DFT results

| crystal | case | method | remark | result |
|---|---|---|---|---|
| Si₃N₄ (amorphous) | reaction Si-N + H2S → Si-SH + H-N of one molecule with one Si-N bond, at one 1.81 Å bond picked as typical, with the attacked Si bonded to 4 N, and the leaving N to 3 Si at angles of 114° and 125° to the bond | r2SCAN+rVV10 | barely checked against measurements; a learned potential made the glass; other bonds change too; probably about 0.2 eV too low, to judge by coupled cluster on molecules; the highest of 2 saddles; a higher saddle may lie on the way | relative TS energy ΔETS (w.r.t. the gas-phase reactant and guest-free glass) 4.89 eV |
| methyl-terminated amorphous SiO₂ with residual OH (2.8 Si-CH₃ and 1.4 OH per nm²), a model of SiOCH | reaction [C2H3O2]* + Ru(EtCp)(NC4H4) → EtCp* + [C2H3O2]Ru(NC4H4) (Ru(EtCp)(NC4H4) = (ethylcyclopentadienyl)(pyrrolyl)ruthenium) at a full inhibitor layer of acetic acid (bound by AcOH + OH* → C2H3O2* + H2O; 0.7 per nm²), 1.45 nm² cell | HSE06-D3(BJ)//r2SCAN+rVV10 | not checked against measurements; a higher saddle may lie on the way; from a constrained structure, not a true saddle; one patch of a glass that a learned potential made; the constraint may raise the top; the slab may have a lower form | transition-state level, with the zero of energy at the separated reactants 3.24 eV; activation barrier relative to the adsorbed state 3.99 eV |
| OH-terminated amorphous HfO₂ (6.7 OH nm⁻²) | reaction [C6H6N]* + HfCp(NMe2)3 → NMe2* + [C6H6N]Hf(C5H5)(NMe2)2 (HfCp(NMe2)3 = (cyclopentadienyl)tris(dimethylamido)hafnium) at a full inhibitor layer of aniline (bound by aniline + OH* → C6H6N* + H2O; 4.2 per nm²), 1.19 nm² cell | HSE06-D3(BJ)//r2SCAN+rVV10 | not checked against measurements; from a constrained structure, not a true saddle; one patch of a glass that a learned potential made | transition-state level, with the zero of energy at the separated reactants 2.89 eV; activation barrier relative to the adsorbed state 3.69 eV |
| OH-terminated amorphous Al₂O₃ (7.2 OH nm⁻²) | reaction SiH3(nBu) → SiH2(nBu)* + H* (SiH3(nBu) = butylsilane), 1.11 nm² cell | HSE06-D3(BJ)//r2SCAN+rVV10 | r2SCAN+rVV10 missed its lab check on barriers; one patch of a glass that a learned potential made; the slab has a lower form | transition-state level, with the zero of energy at the separated reactants 0.03 eV |
| monoclinic ZrO₂(1̄11), hydroxylated (4.5 bridging OH per nm²) | reaction Ru(tmm)(CO)3 → Ru(tmm)(CO)2* + CO (Ru(tmm)(CO)3 = tricarbonyl(trimethylenemethane)ruthenium) at a full inhibitor layer of acetylacetone (enol) (bound by Hacac + OH* → C5H7O2* + H2O; 3.0 per nm²), less one molecule per cell,, 1.33 nm² cell | ωB97M-V//r2SCAN+rVV10 | not checked against measurements; a spectator ligand has slipped on or left its metal; the reference layer relaxed to a lower form | transition-state level, with the zero of energy at the separated reactants 1.28 eV; activation barrier relative to the adsorbed state 1.96 eV; ΔETS = ETS(with inhibitor) − ETS(without inhibitor), best site on each surface 0.60 eV; adsorbed-product state energy with respect to the isolated reactants 0.81 eV; E(separated products) − E(separated reactants) 1.01 eV |
| bare Ru(0001) | reaction RuO4 → RuO3* + O* at a full inhibitor layer of ethanol (bound by EtOH → C2H5O* + ½ H2; 5.7 per nm²), less one molecule per cell,, 1.57 nm² cell | rev-vdW-DF2//r2SCAN+rVV10 | not checked against measurements; an unconfirmed saddle; other bonds change too; the inhibitors move aside, over an unknown barrier | transition-state level, with the zero of energy at the separated reactants -4.41 eV; ΔETS = ETS(with inhibitor) − ETS(without inhibitor), best site on each surface 0.13 eV |
| bare W(110) surface | reaction [C5H14NSi]* + AlEt3 → Et* + [C5H14NSi]AlEt2* (AlEt3 = triethylaluminium) at a full inhibitor layer of (dimethylamino)trimethylsilane (bound by SiMe3(NMe2) → SiC5H14N* + ½ H2; 2.0 per nm²), 1.48 nm² cell | rev-vdW-DF2//r2SCAN+rVV10 | not checked against measurements | transition-state level, with the zero of energy at the separated reactants 1.45 eV; activation barrier relative to the adsorbed state 2.03 eV; adsorbed-product state energy with respect to the isolated reactants 0.31 eV |
| bare TiN(100) surface | reaction Mo(NtBu)2(NMe2)2 → Mo(NtBu)2(NMe2)* + NMe2* (Mo(NtBu)2(NMe2)2 = bis(tert-butylimido)bis(dimethylamido)molybdenum) at a full inhibitor layer of 3-hexyne (bound by hexyne → C6H9* + ½ H2; 2.8 per nm²), less one molecule per cell,, 1.78 nm² cell | r2SCAN+rVV10 | not checked against measurements; from a constrained structure, not a true saddle | transition-state level, with the zero of energy at the separated reactants 0.41 eV; activation barrier relative to the adsorbed state 1.47 eV; ΔETS = ETS(with inhibitor) − ETS(without inhibitor), best site on each surface 3.43 eV |
| bare Mo(110) surface | reaction [C4H7O]* + Mo(NtBu)2(NMe2)2 → NMe2* + [C4H7O]Mo(NtBu)2(NMe2)* (Mo(NtBu)2(NMe2)2 = bis(tert-butylimido)bis(dimethylamido)molybdenum) at a full inhibitor layer of butanal (bound by butanal → C4H7O* + ½ H2; 5.9 per nm²), 1.54 nm² cell | r2SCAN+rVV10 | not checked against measurements; a structure isn't fully relaxed; from a constrained structure, not a true saddle | transition-state level, with the zero of energy at the separated reactants 5.51 eV; activation barrier relative to the adsorbed state 6.20 eV |
| bare Cu(111) surface | reaction [C8H20NSi]* + HfCp(NMe2)3 → NMe2* + [C8H20NSi]Hf(C5H5)(NMe2)2* (HfCp(NMe2)3 = (cyclopentadienyl)tris(dimethylamido)hafnium) at a full inhibitor layer of butyl(dimethylamino)dimethylsilane (bound by SiMe2(nBu)(NMe2) → SiC8H20N* + ½ H2; 1.3 per nm²), 1.48 nm² cell | optB88-vdW//r2SCAN+rVV10 | not checked against measurements; a structure isn't fully relaxed; from a constrained structure, not a true saddle | transition-state level, with the zero of energy at the separated reactants 1.67 eV; activation barrier relative to the adsorbed state 2.82 eV |